According to RPBE at r2SCAN's lattice, a substitutional C impurity at the O site (CO) in wurtzite zinc oxide (Cs-symmetric defect, net charge 0) has an average C–Zn bond length (4 bonds of the defect C, 72-site supercell, single k-point) of 1.974 Å.